According to TASK, AgGaSe2 (R-3m) (on the lattice of AgAlSe2) has a theoretical direct band gap of 1.445 eV. In the lab, unstrained AgGaSe2 (chalcopyrite, I-42d) shows a band gap of 1.8 eV (298 K).
At the PBEsol level, orthorhombic TaAlPb2O6 (Pmm2) (remark: without LO-TO splitting) shows an ω_max(Γ) of 736 cm⁻¹.
At the DD-r2SCANH level, monoclinic Y2CaS3O (Cm) shows a theoretical Eg of 4.2 eV.
According to PBEsol, orthorhombic SnCa3Se4 (Cmmm) has a static relative permittivity of 20.
According to AM05, orthorhombic Zn3Au2CuLa3Mg3 (Imm2) (remark: doubtful: it includes the strain energy of another functional's geometry) has a formation energy per atom of -0.3 eV per atom.
According to MACE-MPA-0 (machine-learned potential), tetragonal Mo2ZnCaO8 (I-4) has a maximum zone-centre vibrational frequency of the computational cell of 835.1 cm⁻¹.
At the PBEsol level, orthorhombic WSi3C4 (Amm2) (remark: without LO-TO splitting) shows an ω_max(Γ) of 799 cm⁻¹.
According to r2SCAN, YScIn2N4 (C2/m) (+2.4% biaxial strain in the (001) plane) has a lowest zone-center optical phonon frequency (negative if imaginary) of 97.33 cm⁻¹, a mean clamped-ion dielectric constant of 8.215 and a n∞ (orientational average) of 2.866.
At the PET-OMat-S (machine-learned potential) level, tetragonal AlAs (aluminum arsenide) (P4_2/mnm) (uniaxial strain ε = -1.2% along [110]) shows an energy difference ΔE with respect to the unstrained lattice of 0.803 meV per atom and a uniaxial tensile stress (negative in compression) of -0.851 GPa.
According to PBEsol, trigonal Al2LuSi2 (P-3m1) (under biaxial strain of -1.6% in the (0001) plane) has a lowest zone-center optical phonon frequency (negative if imaginary) of 161.6 cm⁻¹.
At the PBEsol level, orthorhombic CoRhMo2 (Pmmm) shows an average DOS within approximately ±0.2 eV of the Fermi level of 0.616 states/eV per atom and a mean Fermi velocity ⟨vF⟩ of 4.948 10⁵ m/s.
According to r2SCAN, orthorhombic Pt2Ta (Immm) has a formation energy per atom of -0.8 eV per atom.
At the PBEsol level, tetragonal Ni2NbSi2 (I4/mmm) shows a C33 of 333.1 GPa, a C44 of 91.02 GPa, a free-carrier plasma energy averaged over all directions of 3.619 eV, an intraband plasma energy for polarisation parallel to the basal plane of 3.213 eV, a c-axis Drude plasma frequency of 4.317 eV and a ρ0λ averaged over transport directions of 14.01 10⁻¹⁶ Ω m².
According to LDA, ScAgGa (Imm2) has a formation energy per atom of -0.5 eV per atom.
According to r2SCAN, orthorhombic Al2GaP2Sb (Imm2) (cell parameters taken from GaAl2P2As) has a theoretical direct band gap of 1.073 eV.
According to PBEsol, orthorhombic CaRb2I3Cl (Immm) has an average volume per atom of 42 Å^3/atom.
At the rVV10 level, trigonal TeP2O6F2 (P-3) (under biaxial strain of -0.5% in the (0001) plane) shows an average volume per atom of 14 Å^3/atom.
According to LDA, cubic MgCaRb2F6 (Fm-3m) has a theoretical Eg of 7.2 eV.
At the PBEsol level, monoclinic Sr6As3ICl2 (C2/m) shows a formation energy per atom of -1.6 eV per atom.
According to optB88-vdW, BaNiF6 (R-3m) has an average volume per atom of 14 Å^3/atom.
According to PET-OMat-S (machine-learned potential), rhombohedral Ga2GeS (R-3m) has a shear modulus (VRH average) of 20.95 GPa, a Hill-averaged Young's modulus of 55.82 GPa, a C11 of 87.11 GPa, a C12 of 45.58 GPa, a C13 of 38.59 GPa and a C33 of 80.25 GPa.
At the r2SCAN level, Au2InSn (I-4m2) shows an average volume per atom of 21 Å^3/atom.
According to PBEsol, monoclinic Mg2Si2P3As (C2) (remark: doubtful) has a static relative permittivity of 12.
According to PET-MAD-S 1.6 (machine-learned potential), trigonal GeSi2C2Sn (P3m1) has a C44 of 77.43 GPa, a Voigt-Reuss-Hill Poisson ratio ν_VRH of 0.242, a Vickers hardness HV from an empirical formula of 11.73 GPa, a polycrystalline longitudinal sound velocity of 6.859 km s⁻¹, a polycrystalline transverse sound velocity of 4.002 km s⁻¹ and a ΘD (elastic) of 530.1 K.
According to vdW-DF-cx, cubic CsPN2 (Fd-3m) has an average volume per atom of 14 Å^3/atom.
According to r2SCAN+D3(BJ)-ATM, tetragonal MgCuAgSiSe4 (I-4) has a theoretical direct band gap of 1.193 eV.
At the r2SCAN+D3(BJ)-ATM level, RbGaBrCl2 (P1) (remark: doubtful: it includes the strain energy of another functional's geometry) shows an E_mix (ref. RbGaCl3 and RbGaBr3, both C2/m) of 0.984 meV per atom.
At the HSE06 level, cubic PtNiV6 (Pm-3) shows a Voigt-Reuss-Hill Poisson ratio ν_VRH of 0.291, a polycrystalline longitudinal sound velocity of 6.586 km s⁻¹, a polycrystalline transverse sound velocity of 3.576 km s⁻¹ and a ΘD (elastic) of 506.2 K.
According to r2SCAN, trigonal Y3Sb2S (P-3m1) has an average DOS within approximately ±0.2 eV of the Fermi level of 0.277 states/eV per atom, a free-carrier plasma energy averaged over all directions of 3.357 eV, an intraband plasma energy for polarisation parallel to the basal plane of 3.719 eV, a c-axis Drude plasma frequency of 2.480 eV, a ρ0λ averaged over transport directions of 29.01 10⁻¹⁶ Ω m² and an in-plane ρ0 × λ (⊥ c) of 23.73 10⁻¹⁶ Ω m².
According to r2SCAN, cubic perovskite KTO (shear strain of +1.2% between the [001] and [110] directions) has a ⟨dNN⟩ of 2.158 angstrom, a shortest O–neighbor distance in the first coordination shell of 1.995 angstrom and a maximum distance from O to its first-shell neighbors of 1.995 angstrom.
According to AM05, rhombohedral TiLaN2 (R-3m) has an average DOS within approximately ±0.2 eV of the Fermi level of 0.302 states/eV per atom and a mean Fermi velocity ⟨vF⟩ of 6.322 10⁵ m/s.
At the LDA level, Al4P2AsSb (I-4) shows a reciprocal of the direction-averaged inverse hole effective mass of 0.274 m_0.